DFT results

Sb4PO4Cl in C2/m | HSE06@PBE | calculated direct band gap 0.654 eV
cubic BaTiO3 in #221, +2.4% biaxial strain in the (111) plane | GW (G0W0 from PBEsol) | calculated direct band gap 2.901 eV [experiment: unstrained BaTiO3 (Pm-3m): band gap = 3.41 eV (thermal gap from high-temperature equilibrium conductivity (above 600 C), conductivity minimum vs PO2)]
corundum-type Ga2O3, +0.8% biaxial strain in the (0001) plane | HSE06@PBE | calculated direct band gap 4.394 eV [experiment: unstrained Ga2O3 (α (corundum), R-3c): smallest direct gap = 5.3 eV]
4H-SiC in #186 | PBE0@PBE | calculated direct band gap 5.079 eV [experiment: SiC (cubic, F-43m): smallest direct gap = 6.0 eV (300 K)]
zincblende Si0.5Ge0.5, -1% uniaxial strain along [111] | GW (G0W0 from PBE) | calculated direct band gap 2.446 eV
GeS, sheet, +0.5% biaxial strain in its plane | HSEsol | calculated direct band gap 2.657 eV
ordered AlP0.75As0.25 in #115, +0.75% biaxial strain in the (001) plane | GW (G0W0 from PBEsol) | calculated direct band gap 2.095 eV
LuYAl2O6 in #123 | HSE06@PBE | calculated direct band gap 4.986 eV
HfWO5 in #31, -0.5% uniaxial strain along [100] | PBEsol | calculated direct band gap 0.899 eV
ScIn2YN4 in P3m1 | GLLB-SC | calculated direct band gap 1.883 eV
InGa2P3 in #146 | HSE06@PBE | calculated direct band gap 1.522 eV
SiWO5 in #107, at 1.5 GPa | PBE | calculated direct band gap 1.743 eV